## Pd12AuGe3 [#123]
r²SCAN results
formation energy: -0.27 eV/atom

## YLiGa [#12]
GGA-PBEsol results
formation energy: -0.40 eV/atom

## TiWCu2Rh2 [#44]
r²SCAN+SOC results
formation energy: -0.01 eV/atom

## Pb3Mg3S2Se4 [Cm]
GGA-PBEsol results
formation energy: -0.79 eV/atom

## Hf3TiC2S2 [#187]
SCAN results
remark: doubtful: it includes the strain energy of another functional's geometry
formation energy: -1.48 eV/atom

## Li4CoSn2S7 [#5]
GGA-PBEsol results
formation energy: -0.80 eV/atom

## Mg5Cd [#38]
HSE results
formation energy: -0.04 eV/atom

## Mg6Co2Ag [P-3m1]
r²SCAN results
formation energy: 0.09 eV/atom

## Cd2Al3 [P-3m1]
WC results
remark: doubtful: it includes the strain energy of another functional's geometry
formation energy: 0.27 eV/atom

## Mn3CoRuGe3 [#182]
r²SCAN results
remark: doubtful: it includes the strain energy of another functional's geometry
formation energy: -0.16 eV/atom

## H3PSe4 [Cm]
MACE-MPA-0+D3(BJ) (machine-learned potential) results
formation energy: -0.01 eV/atom

## tantalum monoxide [#129]
r²SCAN+rVV10 results
remark: doubtful: it includes the strain energy of another functional's geometry
formation energy: -1.90 eV/atom

## ZrTaAu8 [#83]
GGA-PBEsol results
formation energy: -0.24 eV/atom

## CsRbAgP [#11]
GGA-PBEsol results
formation energy: -0.32 eV/atom

## NiPd3InSb [#156]
AM05 results
remark: doubtful: it includes the strain energy of another functional's geometry
formation energy: -0.33 eV/atom

## Mo4TaN4 [#87]
GGA-PBEsol results
formation energy: -0.56 eV/atom

## TaNb2W5 [#38]
r²SCAN results
formation energy: -0.07 eV/atom

## FeRh2Ga3 [#123]
GGA-PBEsol results
formation energy: -0.53 eV/atom

## BaPtZnGa2 [#119]
r²SCAN results
formation energy: -0.59 eV/atom

## RbCN [R3m]
GGA-PBEsol results
formation energy: -0.19 eV/atom
lab value: RbCN (Fm-3m): formation enthalpy = -117 kJ/mol (298.15 K)

## Y4CoIrPd [P2/m]
HSE results
formation energy: -0.56 eV/atom

## UCu2Ge2 [P4/nmm]
r²SCAN results
remark: doubtful: it includes the strain energy of another functional's geometry
formation energy: -0.29 eV/atom

## BaAg2VTeS2Se [#1]
r²SCAN results
remark: doubtful: it includes the strain energy of another functional's geometry
formation energy: -0.90 eV/atom

## MgZn4Se4Te [R3m]
r²SCAN results
formation energy: -0.85 eV/atom